DFT results

At the DFT-HSE06 level, Sn on Ga's site with added H near the interface of amorphous SiO2 on amorphous InGaZnO4 (2.6 Å into the amorphous InGaZnO4 from interface 1) (remark: one site in one model; not checked against measurements) shows a passivation reaction energy (negative if exothermic) exchanging atoms with H2 molecules (Fermi level at mid-gap of amorphous InGaZnO4) of -1.60 eV.
At the HISS level, a Ge dangling bond (backed by three O) with added H near the interface of nitrided GeO2 on Ge(001) (z = 5.1 Å into amorphous GeO₂, with z = 0 at interface 1) (remark: one site in one model; a lower structure may be missing; not checked against measurements) shows a passivation reaction energy (negative if exothermic) exchanging atoms with H2 molecules (Fermi level at mid-gap of Ge) of -1.45 eV.
According to DFT-HSE06, Ge_Zn-H complex near the a-Al₂O₃/a-InGaZn₄O₇ interface (z = 2.3 Å into amorphous InGaZn₄O₇, with z = 0 at interface 1) (remark: one site in one model; its depth differs with its charge; not checked against measurements) has a passivation reaction energy (negative if exothermic) exchanging atoms with H2 molecules (Fermi level at mid-gap of amorphous InGaZn4O7) of -0.67 eV.
According to DFT-r2SCAN, a Ga dangling bond (backed by three N) with added H near the interface of SiO2 on the polar faces of Al0.25Ga0.75N (0.5 Å into the Al0.25Ga0.75N from interface 1, the metal face, (0001), of Al0.25Ga0.75N against SiO2) (remark: one site in one model; a lower structure may be missing; not checked against measurements) has a passivation reaction energy (negative if exothermic) exchanging atoms with H2 molecules (Fermi level at mid-gap of Al0.25Ga0.75N) of -0.02 eV.
According to HISS, an O vacancy with added H near the interface of SiO2 on the polar faces of GaN (0.7 Å into the amorphous SiO2 from interface 1, the Ga face, (0001), of GaN against SiO2) (remark: one site in one model; not checked against measurements) has a passivation reaction energy (negative if exothermic) exchanging atoms with H2 molecules (Fermi level at mid-gap of GaN) of -1.08 eV.
According to DFT-HSE06, an O vacancy plus 2 extra H atoms near the interface between (001)-oriented bixbyite In₂O₃ and an amorphous Al₂O₃ overlayer (4.7 Å away from interface 1, within the bixbyite In₂O₃) (remark: one site in one model; the passivant doesn't stay bonded at the defect; not checked against measurements) has a passivation reaction energy (negative if exothermic) exchanging atoms with H2 molecules (Fermi level at mid-gap of bixbyite In2O3) of -2.06 eV.
According to DFT-r2SCAN, a Si dangling bond (backed by two Si and one O) with added H near the interface of SiO2 on Si(001) (model 3) (z = 0.8 Å into Si, with z = 0 at interface 2) (remark: one site in one model; a lower structure may be missing; the same calculation in HSE06 missed its lab check) has a passivation reaction energy (negative if exothermic) exchanging atoms with H2 molecules (Fermi level at mid-gap of Si) of -1.03 eV.
At the DFT-HSE06 level, an O vacancy with added H near the interface of amorphous Al2O3 on β-Ga2O3(-201) (z = 1.1 Å into amorphous Al₂O₃, with z = 0 at interface 1) (remark: one site in one model; a lower structure may be missing; the passivant doesn't stay bonded at the defect; a nearby site is lower; a lower state of another sort isn't counted; not checked against measurements) shows a passivation reaction energy (negative if exothermic) exchanging atoms with H2 molecules (Fermi level at mid-gap of β-Ga2O3) of -0.91 eV.
According to DFT-HSE06, defect complex of an oxygen vacancy and an added hydrogen atom near the a-HfO₂/a-In₃GaZn₂O₈ heterointerface (z = 0.8 Å into amorphous HfO₂, with z = 0 at interface 1) (remark: one site in one model; the defect moves or rebonds away from this site; a lower structure may be missing; the passivant doesn't stay bonded at the defect; not checked against measurements) has a passivation reaction energy (negative if exothermic) exchanging atoms with H2 molecules (Fermi level at mid-gap of amorphous In3GaZn2O8) of -1.08 eV.
At the HISS level, Al_Ga-H complex near the a-HfO₂/a-InGa₃Zn₂O₈ interface (z = 1.1 Å into amorphous InGa₃Zn₂O₈, with z = 0 at interface 1) (remark: one site in one model; not checked against measurements) shows a passivation reaction energy (negative if exothermic) exchanging atoms with H2 molecules (Fermi level at mid-gap of amorphous InGa3Zn2O8) of -2.30 eV.
According to HISS, a Ga dangling bond (backed by two As and one O) with added H near the interface of Al2O3 on Ga-terminated GaAs(001) (0.7 Å into the GaAs from interface 1, the upper cation-terminated (001) face of GaAs against Al2O3) (remark: one site in one model; a lower structure may be missing; not checked against measurements) has a passivation reaction energy (negative if exothermic) exchanging atoms with H2 molecules (Fermi level at mid-gap of GaAs) of -0.38 eV.
At the DFT-HSE06 level, complex of one oxygen vacancy and 2 hydrogen atoms near the a-HfO₂/a-In₂O₃ interface (z = 2.4 Å into amorphous In₂O₃, with z = 0 at interface 1) (remark: one site in one model; a lower structure may be missing; the passivant doesn't stay bonded at the defect; a nearby site is lower; a lower state of another sort isn't counted; not checked against measurements) shows a passivation reaction energy (negative if exothermic) exchanging atoms with H2 molecules (Fermi level at mid-gap of amorphous In2O3) of -2.98 eV.
At the DFT-HSE06 level, a complex of a Zn vacancy and added H near the a-HfO₂/a-InGaZn₄O₇ heterointerface (z = 2.2 Å into amorphous InGaZn₄O₇, with z = 0 at interface 1) (remark: one site in one model; the defect moves or rebonds away from this site; includes a wider rearrangement of the stack; the passivant doesn't stay bonded at the defect; not checked against measurements) shows a passivation reaction energy (negative if exothermic) exchanging atoms with H2 molecules (Fermi level at mid-gap of amorphous InGaZn4O7) of -2.13 eV.
According to DFT-r2SCAN, an extra H atom at the dangling bond of a C atom bound to three Si atoms near the interface of SiO₂ on the (0001) and (000-1) faces of 4H-SiC (1.0 Å deep in 4H-SiC, interface 2, C-face (0001̄) 4H-SiC/SiO₂) (remark: one site in one model; a lower structure may be missing; the same calculation in HSE06 missed its lab check) has a passivation reaction energy (negative if exothermic) exchanging atoms with H2 molecules (Fermi level at mid-gap of 4H-SiC) of -2.08 eV.
At the DFT-r2SCAN level, a Si dangling bond (backed by two N and one O) with added H near the interface of SiO2 on Si3N4 (0.7 Å into the amorphous Si3N4 from interface 2) (remark: one site in one model; a lower structure may be missing; not checked against measurements) shows a passivation reaction energy (negative if exothermic) exchanging atoms with H2 molecules (Fermi level at mid-gap of amorphous Si3N4) of -1.64 eV.
According to DFT-HSE06, an O vacancy with added 2 H near the interface of orthorhombic Hf0.5Zr0.5O2(100) on amorphous SiO2 (0.7 Å into the orthorhombic Hf0.5Zr0.5O2 from interface 1) (remark: one site in one model; not checked against measurements) has a passivation reaction energy (negative if exothermic) exchanging atoms with H2 molecules (Fermi level at mid-gap of orthorhombic Hf0.5Zr0.5O2) of -0.64 eV.